Computed values

Crystal  Case  Theory  Remark  Result
cyclic CH$_2$CHCHCHCHCH adsorbed on the Ir(211) surface  -  r2SCAN+rVV10//rev-vdW-DF2  the same calculation in rev-vdW-DF2 missed its lab check  formation energy relative to CH$_4$(g) and H$_2$(g) 3.81 eV
NH on Ru(10$\bar{1}$1)  -  RPBE//rev-vdW-DF2  the same calculation in rev-vdW-DF2 missed its lab check  formation energy relative to NH$_3$(g) and H$_2$(g) -0.41 eV
Ge vacancy near the pseudomorphic Si$_{0.75}$Ge$_{0.25}$/Si(001) interface  0.7 Å into the Si0.75Ge0.25 from interface 1, at a site bonded to 4 Si, Fermi level at the VBM of Si0.75Ge0.25, against Ge  r2SCAN meta-GGA  one site in one model; not checked against measurements  E^f (q = -2) 4.22 eV
SiH$_3$SiH on Si-terminated hexagonal MoSi$_2$(10$\bar{1}$1)  -  RPBE//rev-vdW-DF2  the same calculation in rev-vdW-DF2 missed its lab check; the surface itself rearranges; some starts fell apart, so it may be short-lived  formation energy relative to SiH$_4$(g) and H$_2$(g) -0.31 eV
Ta((CH3)3CN)(HN(CH3)2)(N(CH3)2)(NH2) adsorbed on N-terminated ε-TaN(10-11)  -  optB88-vdW//rev-vdW-DF2  the same calculation in rev-vdW-DF2 missed its lab check  formation energy w.r.t. Ta(s) + CH$_4$(g) + NH$_3$(g) + H$_2$(g) 0.56 eV
one added water molecule (whole or as two hydroxyls) in amorphous In-Zn oxide (In:Zn = 1:3)  at a site beside a void where it rests at charge 0 as two hydroxyls, with O bonded to Zn at 1.95 Å, Zn at 2.09 Å, Zn at 2.13 Å, and O bonded to Zn at 2.01 Å, In at 2.19 Å, Zn at 2.46 Å, Fermi level at the conduction band minimum, against water vapour  DD-PBE0  a learned potential made the glass; not checked against measurements, and a related check on crystals missed; without dispersion; one site in one model; includes a lasting rearrangement of the glass  defect formation energy E^f[X^q] for q = 0 -0.57 eV
SiOC(CH3)(CHC(CH3)(O)) adsorbed on Si-terminated MnP-type RhSi(011) (axes b < a < c)  -  RPBE//rev-vdW-DF2  the same calculation in rev-vdW-DF2 missed its lab check  formation energy relative to CH$_4$(g), H$_2$O(g), SiH$_4$(g) and H$_2$(g) 5.40 eV
atomic H adsorbed on Al/Sc-terminated Al3Sc(111) precovered with 14.6 N per nm²  1.16 nm² cell  RPBE//rev-vdW-DF2  the same calculation in rev-vdW-DF2 missed its lab check on clean surfaces; the surface itself rearranges; the layer rearranges into a lower form than its reference; may include a further rebuilding of the surface  ΔE$_{form}$, H$_2$(g) reference -0.76 eV; ΔE$_{ads}$ relative to the clean surface (positive = weaker adsorption) -0.46 eV
substitutional F on the O site in amorphous In-Zn-O (In:Zn = 1:1)  host O site with Zn/In/Zn/In neighbours originally at 1.95/2.07/2.08/2.14 Å, E$_F$ at CB minimum, w.r.t. ½F$_2$ and ½O$_2$  HSE06 hybrid DFT  a learned potential made the glass; not checked against measurements; one site in one model  defect formation energy E^f[X^q] for q = +1 -1.15 eV
Ti(HI)(NH)I adsorbed on N/Ti-terminated TiN(100)  -  rev-vdW-DF2  this method missed its lab check  formation energy w.r.t. Ti(s) + HI(g) + NH$_3$(g) + H$_2$(g) -3.10 eV
CHCHCHCHCHCHO adsorbed on Rh(111)  -  optB88-vdW//rev-vdW-DF2  the same calculation in rev-vdW-DF2 missed its lab check  E$_f$ [CH$_4$(g)/H$_2$O(g)/H$_2$(g) reference] 5.21 eV
an interstitial H2 molecule in amorphous InGaZnO4 (cooled at 3 K/ps)  mean over sites beside voids, Fermi level at the conduction band minimum, against H2 gas  HSE06 (relaxed in HSE06)  a learned potential made the glass; not checked against measurements  energy of formation at charge 0 with H$_2$ remaining intact 0.29 eV